homogeneous gas reaction in which Pt(CH<sub>3</sub>)<sub>2</sub> oxidatively adds CH<sub>4</sub> to afford PtH(CH<sub>3</sub>)<sub>3</sub>; ωB97X-D3(BJ); Pt partial charge in the first reactant (Hirshfeld scheme) 0.17 e; length of the reacting C–H bond in the second reactant 1.10 Å; C–H Mayer bond order in the second reactant (reacting bond) 1.00; q(C) (Hirshfeld, second reactant) -0.17 e